Calculated properties

Compound	Space group	Case	Method	Result
Nb5 V1	C2/m	-	r²SCAN	lowest ω_opt(Γ) (< 0 if imaginary) 114.3 cm-1
Nb2 Ru1	P4/mmm	-	SevenNet-l3i5 (machine-learned potential)	lowest ω_opt(Γ) (< 0 if imaginary) 24.54 cm-1
orthorhombic perovskite BiInO3	Pna21	-	GGA-PBEsol	lowest ω_opt(Γ) (< 0 if imaginary) 63.95 cm-1; ⟨ε∞⟩ 6.211; isotropically averaged refractive index n(λ → ∞) 2.492
Al3 Co1 Ge2 Sc3	P-62m	+1.5% (10-10) biaxial strain	SevenNet-l3i5 (machine-learned potential)	lowest ω_opt(Γ) (< 0 if imaginary) 116.7 cm-1
Cl2 Cu1 N1 Na4	Immm	-	PET-OMat-S (machine-learned potential)	lowest ω_opt(Γ) (< 0 if imaginary) 69.40 cm-1
Ag1 Cr1 Ni2	P4/mmm	under 2.5 GPa	HSE	lowest ω_opt(Γ) (< 0 if imaginary) 101.8 cm-1
F1 Pr1 Se1	P4/nmm	in the PrSF lattice	GGA-PBEsol	lowest ω_opt(Γ) (< 0 if imaginary) 87.51 cm-1
Sn2AsS	R-3m	-3.6% uniaxial strain along [11-20], other dimensions held	GGA-PBEsol	lowest ω_opt(Γ) (< 0 if imaginary) 66.00 cm-1
Mg1 O3 V1	Cmcm	-0.8% (100) biaxial strain	HISS	lowest ω_opt(Γ) (< 0 if imaginary) 96.71 cm-1
β-BaZrP2O8	-	-	GGA-PBEsol	lowest ω_opt(Γ) (< 0 if imaginary) -45.46 cm-1
Au1 Cu1 Pt1 Ti1	I-4m2	-	EAM (force field)	lowest ω_opt(Γ) (< 0 if imaginary) 96.46 cm-1
Ni5 V1	C2/m	[001] axis strained uniaxially by +1.5%	MEAM (force field)	lowest ω_opt(Γ) (< 0 if imaginary) 159.7 cm-1